{"formula": "otherwise H-covered Si(001)-2×1", "case": "reaction SiCl2(g) → SiCl2* (addition to dangling bonds; the Si atom bridges the two sites) at the two atoms of one dimer (bare Si and bare Si), 2.36 nm² cell", "xc": "HSE06-D3(BJ)//r2SCAN+rVV10", "remark": "not checked against measurements; one of the step's bonds has already formed", "E_ads of the unreacted molecule (negative = bound) [eV]": -2.25}
{"formula": "(101) surface of α-cristobalite SiO2 with a single-silanol density of 4.9 nm⁻²", "case": "etch step (*O)3Si(CH3) + HCl(g) → (*O)2SiCl(CH3) + *OH (HCl breaking the Si-O back bond), supercell cross-section 1.63 nm²", "xc": "r2SCAN+rVV10", "remark": "not checked against measurements", "adsorption energy ΔE_ads of the unreacted species (more negative = more strongly bound) [eV]": -0.48, "product energy minus the sum of the isolated reactant energies [eV]": 0.11, "reaction energy at the most favourable site found (product relative to separated reactants) [eV]": 0.03}